First-principles data

rev-vdW-DF2 predicts that the HCl(a) → Cl(a) + H(a) dissociation step on the Ir(111) facet (remark: not checked against measurements) has a reaction energy with each species adsorbed separately of -1.17 eV. transition-state theory on ωB97M-V//PBE0-D3(BJ) predicts that the gas-phase reaction OsCp2 + NH3 → OsCp(NH2) + CpH (remark: not checked against measurements; the saddle lies below the separated products; the barrier from the reactants' complex may be much higher) has a base-10 logarithm of the per-molecule reaction rate in s⁻¹ at 200 °C and p(co-reactant) = 100 Pa of -22.6, a base-10 logarithm of the per-molecule reaction rate in s⁻¹ at 300 °C and p(co-reactant) = 100 Pa of -17.8 and a base-10 logarithm of the per-molecule reaction rate in s⁻¹ at 400 °C and p(co-reactant) = 100 Pa of -14.6. r2SCAN+rVV10 predicts that a surface Ru atom (bonded to 9 Ru, and to Cl of the adsorbate; 1.2 Å below the adsorbate-free surface's top heavy atom) beside intact adsorbed SiMe3Cl on Ru(0001)-p(2×2)-O (θ = 1/4, hcp sites) (θ = 0.99 nm⁻²) (remark: at best metastable, as a reacted form is lower) has a minimum Ru–Ru bond length of 2.58 Å, an upper end of the Ru–Ru bond-length range of 2.72 Å and a r(Ru_surf–Cl_ads) of 2.54 Å. ωB97M-V/SMD//B3LYP-D4 predicts that the first transition state in the aqueous cleavage of the Ge-O bond of GeH3-OH by HCl (3 further explicit waters, etchant at 1 mol/L, its parts already together, associative path; at this point: Ge-Cl forms and 2 H transfers) has a Wiberg bond index of the Ge–O bond to the leaving group of 0.63, an IAO partial charge of the central Ge of 0.77 e, a net atomic charge of the leaving O from IAO population analysis of -0.85 e and a WBI of the forming Ge–Cl bond of 0.14. DFT-LDA gives Ga/Nb-substituted CaTiO₃ in the perovskite structure (1 Ti-site Ga and 1 Ti-site Nb per 8 f.u.) (lowest-energy config. found, stress = 0, SG P1, pseudocubic a ≤ b ≤ c, single domain, 0 K, const. strain) (remark: the same calculation in r2SCAN+rVV10 missed its lab check; functionals disagree on how polar it is; the cell is polar, so this may be a frozen ferroelectric's response; r2SCAN+rVV10 overestimates undoped CaTiO3's permittivity) a lowest principal static k-value of 154, a second-largest principal static dielectric constant of 166 and a highest principal value of the static permittivity tensor of 228. r2SCAN-D4//ωB97X-D3(BJ) gives gas-phase dissociative attachment (e + Mg(OH)₂ → OH⁻ + Mg(OH)) (remark: not checked against measurements) a thermochemical reaction threshold ΔE(0 K) of 2.85 eV. HSE06 hybrid DFT predicts that a N–N defect pair (Nᵢ–Nᵢ) in gallium nitride (charge +1, spin 1/2, about C1 symmetry, nucleus: Ga with 4 N at 1.93 to 1.94 Å, 2.72 Å from the atom with the most spin) (remark: the isotropic part lacks core polarization) has a gallium-69 hyperfine parameter along the principal axis of weakest coupling of 49.0 MHz, a middle principal value of A(⁶⁹Ga) by magnitude of 49.7 MHz and a largest-magnitude principal value of the ⁶⁹Ga hyperfine tensor of 60.6 MHz. binary-encounter-Bethe (BEB) theory on Hartree-Fock orbitals with an ωB97M-V threshold predicts that gaseous InMe3 (name: trimethylindium (TMIn)) (remark: not checked against measurements) has a total electron-impact ionization cross section at 10 eV of 0.307 Å², a total electron-impact ionization cross section at 12 eV of 0.993 Å², a total electron-impact ionization cross section at 15 eV of 2.19 Å², a total electron-impact ionization cross section at 20 eV of 5.36 Å², a total electron-impact ionization cross section at 30 eV of 9.47 Å² and a total electron-impact ionization cross section at 50 eV of 12.9 Å². harmonic transition-state theory on optB88-vdW//rev-vdW-DF2 gives the reaction SiHCH3* → SiCH3* + H* on Si-terminated NbSi2(10-12) (remark: the same calculation in rev-vdW-DF2 missed its lab check on barriers) a log10(k1/s⁻¹), forward step, T = 200 °C of 12.8, a log10(k1/s⁻¹), forward step, T = 300 °C of 12.9, a log10(k1/s⁻¹), forward step, T = 400 °C of 12.9 and a log10 of the reverse reaction rate per site in s⁻¹ at unit coverages and 300 °C of 9.6. r2SCAN+rVV10 predicts that the reaction Ru(tmm)(CO)3 → Ru(tmm)(CO)2* + CO* (Ru(tmm)(CO)3 = tricarbonyl(trimethylenemethane)ruthenium) at a full inhibitor layer of benzenethiol (bound by PhSH → C6H5S* + ½ H2; 5.4 per nm²) on bare copper(111) (1.48 nm² surface unit cell) (remark: not checked against measurements; a surface atom is drawn up, over an unknown barrier; from a constrained structure, not a true saddle) has a transition-state energy relative to the separated reactants of 2.84 eV, an activation energy from the adsorbed state of 3.24 eV and a ΔE‡ shift of the TS level by the inhibitor (inhibited − uninhibited, best site on each) of 3.60 eV. ωB97M-V//r2SCAN+rVV10 gives AlEt3 adsorbed on Si(100)-(2×1), with one OH and one H on each dimer, and every OH on the same side of the row (non-dissociative adsorption, θ = 0.85 nm⁻²) (remark: not checked against measurements; counts from the monomer, though the vapour can be largely dimers) an adsorbate binding energy Eb (more negative = stronger binding) of -1.50 eV. HSE06 hybrid DFT gives CdY₂Ge₂ [No. 127] (DFT-r2SCAN optimised crystal structure) an areal ballistic conductance for transport normal to the (001) plane of 0.290 ×10¹⁵ S/m², an areal ballistic conductance for transport normal to the (100) plane of 0.197 ×10¹⁵ S/m², an areal ballistic conductance for transport normal to the (110) plane of 0.196 ×10¹⁵ S/m², an areal ballistic conductance for transport normal to the (101) plane of 0.283 ×10¹⁵ S/m² and an areal ballistic conductance for transport normal to the (111) plane of 0.274 ×10¹⁵ S/m². r2SCAN meta-GGA predicts that an isolated [0001] nanowire with a diameter of 1.5 nm, made of osmium [No. 194] (54 atoms/cell, 300 K, I ∥ wire axis, site-projected within atomic spheres) (remark: magnetic here, unlike the bulk, perhaps spuriously; functionals differ widely on its moments; the k-mesh may miscount a channel) has a relative contribution of under-coordinated atoms to the ballistic conductance of 59.0 %. r2SCAN+rVV10 predicts that an isolated slab of 10 cation layers cut parallel to the (010) plane of β-Ga₂O₃ (space group C2/m) (planes indexed using lattice constants 12.2, 3.0, 5.8 Å, after adsorption of 3 HCl on each face of the 69 Å² cell) (remark: not checked against measurements; sensitive to the arrangement of H) has an interlayer separation Δz between cation planes 1 and 2 (plane 1 on the higher-vacuum-level side) of 1.570 Å, an interlayer separation Δz between cation planes 2 and 3 (plane 1 on the higher-vacuum-level side) of 1.495 Å, an interlayer separation Δz between cation planes 3 and 4 (plane 1 on the higher-vacuum-level side) of 1.543 Å, an interlayer separation Δz between cation planes 4 and 5 (plane 1 on the higher-vacuum-level side) of 1.507 Å, an interlayer separation Δz between cation planes 5 and 6 (plane 1 on the higher-vacuum-level side) of 1.526 Å and an interlayer separation Δz between cation planes 6 and 7 (plane 1 on the higher-vacuum-level side) of 1.516 Å. r2SCAN-D4/SMD//B3LYP-D4 gives the aqueous cleavage of the Ge-H bond of GeH(GeH3)2-H (a cluster model of germanium) by HF2⁻ (1 further explicit water, etchant at 1 mol/L, direct path with no adduct) (remark: this method missed its lab check; with so few waters the separated reactants lie too high, so the etchant seems too reactive; ωB97M-V's barriers for Ge and SiGe are far above those from measured etch rates) an effective activation Gibbs energy at 25 °C (maximum rise above the lowest preceding minimum, reactants included) of 120.9 kJ/mol and a per-bond log10 TST rate (rate in s⁻¹) for 1 M etchant at T = 25 °C of -8.4. r2SCAN meta-GGA gives an O atom (bonded to 2 In and 1 Zn at 1.91 to 2.04 Å) in non-crystalline In–Ga–Zn oxide with [In]:[Ga]:[Zn] = 10:1:1 (melt-quench model no. 4, without defects) (remark: such values missed their lab check; a learned potential made the glass) a ¹⁷O quadrupole coupling C_Q (eQV_zz/h) of 4.57 MHz and an electric field gradient asymmetry parameter of 0.89. RPBE gives the Ni adatom on Si-terminated MnP-type NiSi(011) (ideal cut, lowest-energy termination) (remark: the same calculation in r2SCAN missed its lab check on pure metals' adatoms) a diffusion barrier Em along [100] of 0.80 eV, a ΔEf + ΔEm for diffusive transport along [100], stoichiometric crystal at 300 °C of 1.77 eV, a migration energy barrier transverse to [100] of 0.59 eV and an Ea of diffusion ⊥ [100], formation energy included, stoichiometric crystal at 300 °C of 1.56 eV. HSE06 on r2SCAN geometries gives an O atom (bonded to 1 In, 1 Ga and 1 Zn; 2.90 Å from the defect) at an O vacancy holding one H (charge -1; as H on metal; the missing O was bonded to 2 In, 1 Ga and 1 Zn; nearest metals Zn at 1.8 Å, Ga at 1.9 Å, In at 2.0 Å, In at 2.6 Å and In at 3.8 Å) in low-density amorphous InGaZnO₄ (5.24 g/cm³) (remark: such values missed their lab check; a learned potential made the glass; it may ionize in a larger cell; metals trap two of the electrons, and in HSE06 such forms are almost never as stable as charge +1) a ¹⁷O quadrupole coupling C_Q (eQV_zz/h) of 5.39 MHz. PBE0-D3(BJ) gives the gas-phase reaction Bi(NEtMe)3 → BiH(NEtMe)2 + MeN=CHMe (remark: not checked against measurements) a heat of reaction at 298 K (ΔH, negative if exothermic) of 84.6 kJ/mol and a reaction entropy at 298 K and 1 bar of 189 J/(mol K). DFT-LDA gives wurtzite-structure Zn₀.₆₇Mg₀.₃₃O with 2.08% cation-site occupancy by titanium and 2.08% charge-compensating metal-site vacancies (relaxed lattice parameters and positions (zero stress), one Zn₃₀Mg₁₆TiO₄₈ SQS, no configurational averaging) (remark: not checked against measurements) an open-circuit longitudinal sound velocity along the c axis of 6.52 km/s. r2SCAN meta-GGA gives interstitial H near the interface of amorphous HfO2 on amorphous InGaZnO4 (5.4 Å into the amorphous InGaZnO4 from interface 2, bonded to 1 O at charge +1, bonded to 1 O at charge -1, Fermi level at the VBM of amorphous InGaZnO4, against H2 molecules) (remark: one site in one model; its depth differs with its charge; not checked against measurements) a formation energy, charge state +1 of -2.65 eV. HSE06 ΔSCF on r2SCAN+rVV10 geometries gives an F atom (bonded to Si; accepting an H bond from O) of intact adsorbed SiF2 on amorphous SiO2 with 4.1 OH per nm² (coverage 0.69 per nm²) (remark: not checked against measurements; one small patch, and a learned potential made the glass; the surface is metastable, as it has a lower form; at best metastable, as a reacted form is lower) a chemical shift ΔEb of the fluorine 1s binding energy relative to fluorine bonded to silicon in SiF₂ vapour of -1.79 eV. HSE06 hybrid DFT predicts that Ca at the Y position in C-type yttria (substitutional site 8a, coordination number 6 with O ligands, mean bond length at the site 2.28 Å) (remark: a charge may not be stable; a lower state may be missing; a further charge may be stable; not checked against measurements) has a maximum stable charge state, q_max of 2 e. ωB97X-D3(BJ) gives the gas-phase abstraction Ru(PhEt)(chd) + OH → Ru(cyclo[C(CHCH3)CHCHCHCHCH])(chd) + H2O (PhEt: ethylbenzene, chd: 1,3-cyclohexadiene) a q_Hirshfeld(Ru) in product 1 of 0.33 e, a d(O–H) of the new bond in the second product of 0.96 Å, a MBO of the newly formed O–H bond in product 2 of 1.00 and an O Hirshfeld charge (product 2) of -0.33 e. r2SCAN+rVV10 gives substitutional S on the Ga site in freestanding GaS monolayer (remark: not checked against measurements) a formation energy when neutral (from α-S and solid Ga) of 3.33 eV, a formation energy of the neutral defect under Ga-rich conditions of 4.79 eV and a formation energy of the neutral defect under S-rich conditions of 1.86 eV. LC-ωPBE-D3(BJ)/SMD//B3LYP-D4 gives Si(GeH₃)F₂-H + OH⁻ (aqueous Si-H cleavage, SiGe cluster model) (3 extra explicit H2O, [etchant] = 1 M, associative pathway) (remark: this method missed its lab check; another path, with a much lower barrier, may be taken instead) an effective activation Gibbs energy at 25 °C (maximum rise above the lowest preceding minimum, reactants included) of 79.6 kJ/mol and a per-bond log10 TST rate (rate in s⁻¹) for 1 M etchant at T = 25 °C of -1.2. unimolecular rate theory on ωB97M(2)//PBE0-D3(BJ) gives gaseous Al(N(CH3)2)2(iPr-amd) (10 Pa in 100 Pa of N2, iPr-amd: N,N'-diisopropylacetamidinate) (remark: the same calculation in ωB97M-V missed its lab check on main-group rates) a log10 of the summed rate of all one-step unimolecular decomposition pathways in s⁻¹ at 100 °C of -13.6, a log10 of the summed rate of all one-step unimolecular decomposition pathways in s⁻¹ at 200 °C of -7.7, a log10 of the summed rate of all one-step unimolecular decomposition pathways in s⁻¹ at 300 °C of -4.3, a log10 of the summed rate of all one-step unimolecular decomposition pathways in s⁻¹ at 400 °C of -1.8 and a temperature at which the total single-step unimolecular decomposition rate constant reaches 0.01 s⁻¹ of 390 °C. RPA+rSE@PBEsol//r2SCAN+rVV10 gives RuCp2 adsorbed on aminated monoclinic HfO2(001), with 3.8 bridging NH2 and 3.8 bridging OH per nm² (non-dissociative adsorption, θ = 0.95 nm⁻²) (remark: not checked against measurements; the surface is metastable, as it has a lower form) an adsorbate binding energy Eb (more negative = stronger binding) of -0.64 eV. DFT-LDA predicts that a perovskite cell of 4 SrTiO₃ units with 1 of its titanium atoms replaced by hafnium ((001)-oriented film under -3% biaxial strain, space group P4) (remark: not checked against measurements; for one orientation of the dopants) has a theoretical VBM–CBM gap of 2.20 eV. r2SCAN+rVV10//rev-vdW-DF2 gives the gas-to-solid reaction forming one MoSi₂(s) from MoCl₄(g) and 2 Si₂H₆(g), with 2 SiCl₂(g) and 6 H₂(g) as by-products (remark: this method missed its lab check, putting depositions too far uphill) a reaction energy without zero-point or thermal corrections of -1.09 eV, a Gibbs reaction energy at 200 °C, all gases at 1 bar each of -3.92 eV, a Gibbs reaction energy at 300 °C, all gases at 1 bar each of -4.44 eV and a Gibbs reaction energy at 400 °C, all gases at 1 bar each of -4.97 eV. HSE06 on r2SCAN+rVV10 geometries predicts that aluminum- and tantalum-doped TiO₂ anatase (1 Al and 1 Ta in place of titanium in 16 formula units) (most stable arrangement identified, cell fully relaxed at 0 GPa) (remark: the same calculation in r2SCAN+rVV10 missed its lab check; these methods wrongly put other TiO2 phases below rutile) has a relative phase energy E − E(rutile) of -77.4 meV per formula unit. r2SCAN-D4//ωB97X-D3(BJ) gives the gas-phase dissociative electron attachment e⁻ + TaF4Cl → TaF3Cl + F⁻ (remark: not checked against measurements) a thermochemical reaction threshold ΔE(0 K) of 2.71 eV.